Computed values

1. Pb2FeMoO6 (Fm-3m): MACE-MPA-0 (machine-learned potential) volume per atom 13.2 Å3/atom
2. ScPb2TaO6 (I4/m), at 6 GPa: LDA (remark: doubtful: it includes the strain energy of another functional's geometry) enthalpy difference with respect to the Fm-3m structure -20.25 meV per atom
3. C7H10N2O2 (P-1), at 2 GPa: r²SCAN+D3(BJ) unit cell dimension a 5.766 Å, unit-cell edge length b 5.906 Å, lattice parameter c 10.32 Å, ρ 1.647 g cm⁻³, nearest-neighbor distance averaged over all atoms 1.120 Å, minimum distance from C to its nearest neighbors 1.080 Å
4. Cu3Ge (P63/mmc): PET-OMat-S (machine-learned potential) ΔE_f 0.00 eV atom⁻¹